DFT results

According to r2SCAN with the gap of HSE06, with independent particles, NaLiYScSeS3 (R3m) (gap: HSE06, wavelength: 214, period: 100, width: 30, height: 150) has a thin-film refractive index (n) at λ = 214 nm of 2.29 and an optical constant k of the film at 214 nm of 1.32.